DFT results

NbAg in Pm-3m
functional: DFT-r2SCAN
electronic DOS in a window of about ±0.2 eV centered on the Fermi energy: 0.717 states/eV per atom
mean Fermi velocity ⟨vF⟩: 3.521 10⁵ m/s
energy difference ΔE with respect to the Pmma phase: 274.6 meV atom⁻¹